Te4S [C2] by r²SCAN+rVV10 → E_f 0.01 eV per atom
(110) tetragonal Ti2Ta surface [I4/mmm] by DFT-LDA → surface energy per unit area 2.22 J/m2